DFT results

When tetragonal LaTiIr (P4/nmm, No. 129) is calculated with r2SCAN, the absorption of a small sphere in water (400 to 700 nm) is 14 μm²/μm³ and the absorption of a small sphere in water (700 to 1350 nm) is 6.0 μm²/μm³.